Calculated properties

r2SCAN+rVV10 run on K2LiCrF6 (Fm-3m, #225) finished: density = 3.40 g/cm³, energy above competing phases = -43 meV/atom, cohesive energy = 4.49 eV/atom
r2SCAN run on SrZnSbF (P4/nmm, #129) finished: density = 5.58 g/cm³, energy above competing phases = -9 meV/atom, cohesive energy = 3.65 eV/atom
PBE run on SmRu (Pnma) finished: density = 8.57 g/cm³, energy above competing phases = 69 meV/atom, states at Fermi level = 0.79 per eV per atom
r2SCAN run on elpasolite K2LiScF6 (Fm-3m) finished: density = 3.03 g/cm³, energy above competing phases = -24 meV/atom, cohesive energy = 4.87 eV/atom
r2SCAN+U run on BiFeF6 (R-3, #148) finished: density = 5.17 g/cm³, energy above competing phases = 54 meV/atom
r2SCAN+rVV10 run on RbBiMgMnO6 (P312, #149) finished: density = 4.84 g/cm³, energy above competing phases = 86 meV/atom, cohesive energy = 4.43 eV/atom
PBE run on LuY3O6 (R-3, #148) finished: density = 5.97 g/cm³, energy above competing phases = 15 meV/atom, cohesive energy = 7.10 eV/atom
PBEsol run on Mo2Cr4Mn5 (R-3m, #166) finished: density = 8.75 g/cm³, states at Fermi level = 1.28 per eV per atom